First-principles data

Compound; System; Functional; Remark; Result
gas-phase reaction NbF5 + HI → NbF4I + HF; -; transition-state theory with Eckart tunneling on PBE0-D3(BJ)//ωB97X-D3(BJ); the same calculation in ωB97M-V missed its lab check on rates; "base-10 logarithm of the limiting high-pressure rate constant k∞ in cm³ molecule⁻¹ s⁻¹ at 100 °C -18.6; base-10 logarithm of the limiting high-pressure rate constant k∞ in cm³ molecule⁻¹ s⁻¹ at 200 °C -17.4; base-10 logarithm of the limiting high-pressure rate constant k∞ in cm³ molecule⁻¹ s⁻¹ at 300 °C -16.6; base-10 logarithm of the limiting high-pressure rate constant k∞ in cm³ molecule⁻¹ s⁻¹ at 400 °C -16.0"
otherwise H-covered 4H-SiC(0001); reaction SiCl3CH3(g) → SiCl2CH3* + Cl* (dissociative adsorption) at two neighbouring top atoms (bare Si and bare Si), 0.98 nm² cell; r²SCAN+rVV10; "not checked against measurements; its electronic state is in doubt"; reaction energy relative to the separated reactants -2.57 eV